Calculated properties

compound, symmetry, case, theory, work function [eV]
SrCa6Ag2 (001), C2/m, terminated by Sr over Ca, r2SCAN, 2.6
Li2Ca (111), Fd-3m, terminated by 3 Li over Ca, r2SCAN, 3.1
SrAu3Ga4 (100), P4/mmm, terminated by SrAuGa2 over Au2Ga2, r2SCAN, 3.6
Cu2ZnSnSeS3 (11-1), P1, terminated by SnS2 over Cu, r2SCAN, 5.3
MgRuSn4, I4/mcm, "(110) surface, ending in 2 Sn over Sn", r2SCAN, 4.5
Yb4As3, I-43d, "(110) surface, ending in YbAs over 2 Yb", r2SCAN+rVV10, 3.3
MgPtNbO6 (001), P42nm, terminated by PtO2 over NbO2, r2SCAN, 5.3
Ti3N (0001), R-3c, terminated by a half layer of N over 3 Ti, r2SCAN, 4.6
NiAs-type vanadium monophosphide (10-11), P63/mmc, terminated by V over P, r2SCAN, 3.7
SrNi2Ge (10-10), P63/mmc, terminated by SrNi2 over SrNi2, r2SCAN, 3.1
CaLaPtCu (001), Amm2, terminated by La over Pt, r2SCAN, 2.5
MnRh5Al4 (110), P4/mmm, terminated by MnRh5Al4 over MnRh5Al4, r2SCAN, 4.8